{"formula": "marcasite-type RuP2", "sg": "Pnnm", "case": "Rh substituting for Ru, 1 in 8", "xc": "SevenNet-0 (machine-learned potential)", "substitutional energy [eV]": -0.27}
{"formula": "YSc3InN5", "sg": "R3m", "case": "Si_N center (site 4 of 5), substitution level 1/15", "xc": "DFT (PBEsol)", "substitutional energy [eV]": 5.93}